Relaxed structures from a DFT study of P on B's site at the As core of the 90° Shockley partial in BAs (F-43m)

They can include metastable forms and reference structures, such as a clean host or a free molecule. Learned potentials proposed many of the starting structures, and made any amorphous part.

The defect in the dipole's cell (As288B287P, charge -1, net moment 1 μB), relaxed in r2SCAN:
576
Lattice="16.5858 -16.6472 0.0114 18.557 16.6472 -0.0169 0 0 13.5337" pbc="T T T"
As 17.335 -14.209 0.027
B 19.245 -13.494 0.024
As 13.271 -11.472 0.015
As 19.155 -11.422 0.015
B 15.228 -10.753 0.016
B 21.071 -10.697 0.009
As 9.274 -8.695 0.011
As 15.197 -8.669 0.012
As 21.044 -8.643 0.006
B 17.157 -7.971 0.011
As 17.177 -5.895 0.011
B 7.258 -5.173 0.007
B 13.26 -5.185 0.007
B 19.141 -5.201 0.008
B 24.941 -5.242 0.006
As 30.676 -3.25 0.013
As 24.996 -3.188 0.021
As 7.195 -3.08 0.002
As 13.339 -3.095 0.008
As 19.22 -3.128 0.011
B 3.226 -2.429 0.026
B 15.351 -2.421 0.009
B 21.187 -2.437 0.008
As 21.332 -0.359 0.016
As 32.372 -0.394 0.001
As 15.562 -0.345 0.023
B 30.412 0.245 0.002
B 17.544 0.348 0.01
B 23.303 0.334 0.014
B 1.017 0.352 0.045
As 29.967 2.307 0.014
As 17.775 2.421 0.01
As 23.659 2.399 0.005
As 6.492 2.491 0.005
As 12.057 2.553 0.021
B 19.76 3.121 0.01
B 25.721 3.061 0.047
B 31.916 3.096 0.004
B 13.993 3.175 0.007
As 14.071 5.225 0.004
As 19.874 5.196 0.006
As 25.805 5.161 0.019
B 27.817 5.82 0.005
B 16.015 5.899 0.003
B 21.855 5.884 0.009
As 16.053 7.958 0.003
As 21.897 7.967 0.004
B 12.195 8.637 0.002
B 17.994 8.657 0.002
B 23.867 8.659 0.006
As 12.194 10.674 0.01
As 17.983 10.727 0.002
As 23.859 10.754 0
B 14.123 11.357 0.002
B 19.92 11.431 0.001
As 19.851 13.506 0.004
B 15.968 14.166 0.001
B 26.937 -2.576 0.06
As 3.008 -0.337 0.072
B 6.747 0.395 0.077
As 27.299 -0.569 0.309
B 11.599 0.569 0.296
B 9.948 0.565 0.991
As 9.323 2.543 1.524
B 10.28 -5.132 1.647
As 10.304 -3.012 1.588
B 7.363 5.975 1.639
As 14.405 -14.231 1.711
B 16.332 -13.508 1.713
As 16.234 -11.436 1.707
As 22.041 -11.392 1.691
B 12.248 -10.8 1.704
B 18.171 -10.733 1.705
As 12.232 -8.686 1.697
As 18.137 -8.661 1.701
As 23.934 -8.64 1.674
B 8.286 -7.972 1.706
B 14.207 -7.979 1.705
B 20.079 -7.959 1.698
B 25.877 -7.992 1.687
As 25.882 -5.961 1.694
As 14.227 -5.883 1.705
As 20.098 -5.895 1.698
As 8.291 -5.844 1.694
B 27.818 -5.317 1.725
B 16.21 -5.199 1.705
B 22.048 -5.211 1.692
As 4.252 -3.102 1.718
As 16.29 -3.119 1.709
As 22.117 -3.144 1.695
B 29.743 -2.583 1.711
B 24.07 -2.48 1.701
B 6.207 -2.365 1.729
B 12.385 -2.359 1.682
B 18.277 -2.428 1.705
As 29.553 -0.551 1.674
As 18.445 -0.352 1.713
As 24.217 -0.399 1.681
B 20.423 0.348 1.708
B 33.258 0.334 1.701
B 14.685 0.361 1.726
As 26.714 2.299 1.731
As 14.889 2.437 1.701
As 20.704 2.418 1.706
As 3.644 2.456 1.709
B 28.86 2.947 1.696
B 16.849 3.123 1.703
B 22.731 3.098 1.716
B 5.519 3.199 1.687
B 11.173 3.308 1.681
As 28.819 5.092 1.692
As 16.956 5.194 1.697
As 22.831 5.182 1.705
As 11.2 5.312 1.687
B 13.139 5.934 1.692
B 18.916 5.892 1.697
B 24.833 5.853 1.719
As 13.161 7.969 1.695
As 18.962 7.967 1.695
As 24.866 7.964 1.701
B 15.095 8.647 1.696
B 20.92 8.666 1.695
As 15.085 10.697 1.699
As 20.913 10.748 1.695
B 17.004 11.413 1.694
B 22.866 11.458 1.694
As 16.939 13.481 1.694
B 18.847 14.197 1.695
As 18.64 16.288 1.703
As 27.831 -3.289 1.755
As 12.722 -0.286 1.766
B 26.195 0.262 1.825
B 3.978 0.377 1.773
As 6.042 -0.265 1.869
As 9.844 -0.239 3.026
B 8.348 3.282 3.247
B 9.406 -2.302 3.289
As 8.329 5.305 3.31
As 17.333 -14.208 3.407
B 19.243 -13.491 3.407
As 13.282 -11.459 3.396
As 19.151 -11.425 3.397
B 15.235 -10.749 3.397
B 21.071 -10.716 3.389
As 9.277 -8.693 3.393
As 15.202 -8.667 3.394
As 21.039 -8.66 3.388
B 11.247 -7.964 3.384
B 17.161 -7.971 3.393
B 22.971 -7.972 3.372
As 17.181 -5.895 3.393
As 22.978 -5.931 3.382
As 11.256 -5.843 3.367
B 24.919 -5.3 3.38
B 13.251 -5.167 3.397
B 19.143 -5.201 3.39
B 7.311 -5.114 3.396
As 24.941 -3.277 3.385
As 30.667 -3.223 3.412
As 13.307 -3.07 3.407
As 19.224 -3.13 3.391
As 7.302 -2.975 3.391
B 26.853 -2.6 3.446
B 3.208 -2.431 3.402
B 15.335 -2.412 3.406
B 21.189 -2.44 3.387
As 21.35 -0.365 3.385
As 32.347 -0.384 3.385
As 2.983 -0.34 3.419
As 15.535 -0.337 3.446
B 23.313 0.298 3.371
B 30.36 0.292 3.369
B 1.008 0.354 3.402
B 11.784 0.393 3.441
B 17.534 0.35 3.422
As 17.776 2.423 3.398
As 23.698 2.363 3.411
As 29.981 2.358 3.378
As 12.019 2.481 3.37
As 6.469 2.56 3.394
B 25.8 3.004 3.441
B 13.967 3.139 3.389
B 19.762 3.122 3.395
B 31.931 3.109 3.379
As 25.832 5.124 3.416
As 14.058 5.204 3.383
As 19.878 5.199 3.389
B 27.833 5.826 3.389
B 16.006 5.886 3.387
B 21.861 5.89 3.391
B 10.248 5.974 3.371
As 16.048 7.948 3.385
As 10.252 7.999 3.379
As 21.906 7.979 3.386
B 12.198 8.638 3.388
B 17.988 8.653 3.386
B 23.883 8.681 3.387
As 12.198 10.669 3.398
As 17.979 10.724 3.385
As 23.887 10.789 3.382
B 14.118 11.373 3.396
B 19.914 11.428 3.384
As 19.841 13.503 3.384
B 15.965 14.175 3.387
As 26.594 -0.59 3.647
B 6.929 0.565 3.693
B 8.571 0.559 4.401
As 9.186 2.525 4.925
As 10.292 -3.011 5.039
As 24.263 -0.535 4.973
B 7.369 5.961 5.027
As 14.399 -14.228 5.097
B 16.329 -13.511 5.099
As 16.232 -11.437 5.093
As 22.037 -11.385 5.09
B 12.278 -10.76 5.087
B 18.169 -10.736 5.09
As 12.25 -8.665 5.077
As 18.133 -8.665 5.086
As 23.937 -8.646 5.061
B 8.287 -7.975 5.086
B 14.219 -7.967 5.085
B 20.074 -7.968 5.081
B 25.874 -7.98 5.079
As 8.291 -5.851 5.083
As 14.237 -5.879 5.083
As 20.09 -5.907 5.081
As 25.877 -5.949 5.085
B 27.818 -5.308 5.096
B 16.219 -5.197 5.085
B 22.034 -5.231 5.075
B 10.275 -5.132 5.064
As 27.811 -3.278 5.111
As 22.093 -3.178 5.076
As 4.231 -3.119 5.085
As 16.304 -3.121 5.087
B 24.035 -2.553 5.068
B 29.68 -2.513 5.082
B 6.165 -2.369 5.082
B 12.336 -2.352 5.12
B 18.291 -2.427 5.084
As 18.482 -0.352 5.094
As 29.522 -0.417 5.064
B 20.459 0.347 5.079
B 33.264 0.338 5.082
B 3.856 0.373 5.123
B 14.563 0.368 5.148
As 26.98 2.337 5.114
As 14.871 2.436 5.09
As 20.713 2.418 5.082
As 3.638 2.462 5.09
B 16.841 3.119 5.084
B 22.731 3.1 5.079
B 28.954 3.071 5.086
B 5.521 3.217 5.09
B 11.123 3.18 5.057
As 11.171 5.24 5.059
As 16.953 5.192 5.08
As 22.835 5.183 5.078
As 28.876 5.159 5.077
B 13.118 5.897 5.073
B 18.914 5.89 5.078
B 24.835 5.859 5.083
As 13.149 7.944 5.075
As 18.96 7.964 5.076
As 24.866 7.966 5.076
B 15.089 8.631 5.076
B 20.917 8.662 5.076
As 15.085 10.684 5.076
As 20.908 10.742 5.074
B 17.003 11.412 5.076
B 22.859 11.449 5.072
As 16.943 13.484 5.076
B 18.855 14.198 5.078
As 18.66 16.291 5.083
As 5.806 -0.285 5.172
As 12.488 -0.262 5.243
B 27.556 0.297 5.184
As 8.678 -0.267 6.404
As 11.271 -5.864 6.749
B 9.139 -2.331 6.663
As 21.409 -0.368 6.743
B 23.432 0.305 6.726
As 23.725 2.372 6.74
B 8.344 3.261 6.659
As 8.32 5.289 6.714
B 10.246 5.954 6.748
As 17.334 -14.208 6.795
B 19.243 -13.494 6.793
As 13.283 -11.456 6.784
As 19.153 -11.423 6.783
B 15.235 -10.745 6.786
B 21.069 -10.7 6.777
As 9.279 -8.69 6.779
As 15.202 -8.663 6.78
As 21.041 -8.647 6.774
B 11.253 -7.973 6.767
B 17.161 -7.968 6.779
B 22.976 -7.959 6.757
As 17.181 -5.892 6.779
As 22.989 -5.913 6.766
B 24.931 -5.261 6.778
B 7.259 -5.173 6.773
B 13.263 -5.182 6.774
B 19.145 -5.2 6.776
As 24.968 -3.217 6.778
As 30.661 -3.226 6.759
As 7.195 -3.079 6.769
As 13.34 -3.094 6.776
As 19.228 -3.126 6.777
B 26.906 -2.602 6.811
B 3.227 -2.427 6.792
B 15.354 -2.419 6.777
B 21.199 -2.439 6.769
As 32.363 -0.383 6.773
As 3.009 -0.337 6.837
As 15.565 -0.344 6.79
B 17.548 0.348 6.774
B 30.403 0.284 6.756
B 1.017 0.353 6.81
B 6.747 0.395 6.844
As 17.777 2.421 6.774
As 29.99 2.354 6.784
As 6.491 2.491 6.772
As 12.056 2.554 6.789
B 25.806 3.016 6.757
B 19.761 3.12 6.768
B 31.934 3.112 6.781
B 13.991 3.176 6.774
As 25.835 5.133 6.756
As 14.07 5.225 6.77
As 19.875 5.196 6.768
B 27.835 5.831 6.765
B 16.014 5.899 6.769
B 21.856 5.884 6.765
As 10.251 7.986 6.754
As 16.054 7.956 6.768
As 21.898 7.968 6.766
B 12.196 8.629 6.764
B 17.993 8.658 6.767
B 23.868 8.663 6.765
As 12.196 10.662 6.768
As 17.984 10.728 6.767
As 23.859 10.756 6.764
B 14.116 11.369 6.755
B 19.92 11.433 6.767
As 19.852 13.508 6.771
B 15.96 14.173 6.761
As 27.109 -0.59 6.952
B 11.598 0.569 7.064
B 9.948 0.565 7.759
As 9.322 2.542 8.291
As 23.934 -8.639 8.443
B 10.281 -5.131 8.414
As 10.305 -3.011 8.356
B 12.385 -2.358 8.449
As 29.526 -0.555 8.41
B 20.461 0.347 8.441
B 22.74 3.095 8.438
B 11.172 3.308 8.449
As 22.835 5.182 8.449
B 24.834 5.858 8.447
B 7.362 5.976 8.408
As 14.407 -14.231 8.484
B 16.333 -13.507 8.486
As 16.235 -11.435 8.477
As 22.041 -11.391 8.459
B 12.249 -10.799 8.474
B 18.172 -10.731 8.474
As 12.232 -8.685 8.465
As 18.138 -8.659 8.47
B 8.286 -7.97 8.469
B 14.208 -7.978 8.473
B 20.081 -7.957 8.467
B 25.874 -7.989 8.461
As 25.88 -5.957 8.467
As 14.228 -5.882 8.473
As 20.102 -5.892 8.467
As 8.291 -5.843 8.461
B 27.824 -5.341 8.48
B 16.212 -5.198 8.472
B 22.053 -5.205 8.461
As 27.838 -3.329 8.485
As 4.252 -3.102 8.485
As 16.294 -3.118 8.476
As 22.127 -3.138 8.463
B 29.732 -2.589 8.459
B 24.082 -2.472 8.467
B 6.207 -2.365 8.496
B 18.284 -2.427 8.469
As 18.466 -0.353 8.466
As 24.258 -0.399 8.456
As 12.723 -0.286 8.533
B 26.198 0.277 8.502
B 33.262 0.333 8.465
B 3.978 0.377 8.54
B 14.686 0.361 8.492
As 26.713 2.311 8.481
As 14.889 2.437 8.467
As 20.715 2.418 8.451
As 3.644 2.456 8.476
B 28.862 2.947 8.472
B 16.849 3.124 8.466
B 5.519 3.199 8.455
As 28.821 5.093 8.46
As 16.956 5.194 8.461
As 11.2 5.312 8.455
B 13.138 5.933 8.459
B 18.917 5.892 8.46
As 13.161 7.968 8.46
As 18.962 7.967 8.459
As 24.866 7.967 8.451
B 15.094 8.647 8.456
B 20.92 8.666 8.458
As 15.085 10.698 8.453
As 20.913 10.747 8.46
B 17.004 11.413 8.456
B 22.867 11.458 8.459
As 16.938 13.48 8.454
B 18.846 14.197 8.458
As 18.641 16.288 8.467
As 6.042 -0.265 8.636
As 9.844 -0.239 9.793
B 8.348 3.282 10.014
B 22.98 -7.957 10.142
As 11.255 -5.845 10.135
B 9.406 -2.302 10.056
As 27.253 -0.573 10.053
As 21.345 -0.357 10.142
B 30.376 0.243 10.143
B 23.311 0.339 10.114
As 12.02 2.481 10.136
B 19.767 3.12 10.149
B 25.719 3.072 10.146
As 19.879 5.198 10.15
As 8.329 5.305 10.077
B 27.818 5.82 10.148
B 21.862 5.888 10.146
B 10.248 5.974 10.139
As 16.047 7.95 10.15
As 10.253 7.999 10.148
As 21.906 7.977 10.147
B 23.883 8.678 10.147
As 17.978 10.723 10.15
As 23.886 10.787 10.146
B 14.123 11.362 10.149
B 19.914 11.427 10.15
As 19.84 13.502 10.149
B 15.969 14.167 10.147
As 17.336 -14.207 10.176
B 19.245 -13.489 10.176
As 13.272 -11.475 10.165
As 19.155 -11.421 10.165
B 15.229 -10.755 10.167
B 21.075 -10.711 10.158
As 9.273 -8.695 10.161
As 15.199 -8.672 10.162
As 21.046 -8.65 10.156
B 11.243 -7.968 10.151
B 17.159 -7.973 10.161
As 17.182 -5.896 10.161
As 22.995 -5.907 10.151
B 24.937 -5.251 10.158
B 13.249 -5.169 10.164
B 19.145 -5.199 10.158
B 7.31 -5.114 10.162
As 24.989 -3.202 10.154
As 30.677 -3.243 10.161
As 13.307 -3.071 10.173
As 19.228 -3.127 10.158
As 7.302 -2.976 10.158
B 26.922 -2.592 10.171
B 3.207 -2.433 10.168
B 15.336 -2.413 10.171
B 21.195 -2.434 10.152
As 32.354 -0.395 10.15
As 2.983 -0.34 10.185
As 15.54 -0.338 10.207
B 1.01 0.353 10.167
B 11.785 0.393 10.208
B 17.543 0.35 10.177
As 29.963 2.307 10.15
As 17.779 2.423 10.158
As 23.661 2.402 10.155
As 6.469 2.56 10.161
B 13.968 3.14 10.155
B 31.916 3.092 10.155
As 14.058 5.205 10.151
As 25.805 5.167 10.152
B 16.007 5.887 10.152
B 12.199 8.636 10.155
B 17.989 8.652 10.151
As 12.201 10.666 10.164
B 6.929 0.565 10.46
B 8.571 0.559 11.168
As 9.187 2.525 11.692
As 12.232 -8.687 11.844
As 23.94 -8.641 11.827
B 20.079 -7.961 11.848
B 25.875 -7.973 11.845
As 8.289 -5.851 11.85
As 14.23 -5.888 11.849
As 20.097 -5.896 11.849
B 22.047 -5.213 11.844
B 10.273 -5.134 11.831
As 22.107 -3.152 11.848
As 10.291 -3.012 11.806
B 6.164 -2.37 11.848
B 18.287 -2.428 11.85
As 29.551 -0.533 11.849
As 24.059 -0.446 11.832
B 33.271 0.329 11.846
B 20.444 0.351 11.846
As 20.699 2.423 11.848
B 16.845 3.119 11.849
B 22.707 3.115 11.846
B 11.124 3.179 11.824
As 28.823 5.105 11.843
As 11.173 5.239 11.826
As 16.954 5.193 11.845
As 22.823 5.194 11.845
B 13.118 5.899 11.842
B 18.917 5.888 11.844
B 24.822 5.869 11.85
B 7.371 5.964 11.794
As 13.149 7.947 11.845
As 18.961 7.963 11.842
As 24.86 7.971 11.844
B 15.089 8.632 11.842
B 20.918 8.659 11.842
As 15.085 10.683 11.842
As 20.908 10.74 11.84
B 17.004 11.409 11.843
B 22.859 11.445 11.839
As 16.943 13.479 11.842
B 18.854 14.196 11.845
As 18.663 16.289 11.85
As 14.398 -14.238 11.864
B 16.328 -13.513 11.866
As 16.232 -11.44 11.86
As 22.039 -11.383 11.856
B 12.253 -10.799 11.854
B 18.17 -10.734 11.857
As 18.136 -8.662 11.853
B 8.283 -7.976 11.853
B 14.209 -7.982 11.851
As 25.884 -5.938 11.851
B 27.822 -5.303 11.865
B 16.214 -5.203 11.851
As 27.842 -3.274 11.877
As 4.231 -3.121 11.852
As 16.3 -3.124 11.853
B 29.744 -2.57 11.854
B 24.068 -2.508 11.851
B 12.335 -2.353 11.886
As 18.473 -0.352 11.856
As 5.805 -0.286 11.939
P 26.239 0.195 11.92
B 3.855 0.372 11.89
B 14.567 0.368 11.912
As 14.874 2.436 11.856
As 3.64 2.462 11.857
As 26.738 2.467 11.863
B 28.901 2.958 11.851
B 5.523 3.218 11.857
As 12.49 -0.262 12.008
As 8.678 -0.267 13.17
B 9.138 -2.331 13.43
B 8.345 3.261 13.425
B 11.248 -7.98 13.533
B 22.98 -7.953 13.522
As 11.268 -5.867 13.515
As 22.997 -5.903 13.533
As 8.321 5.289 13.48
B 10.247 5.953 13.513
As 10.252 7.986 13.518
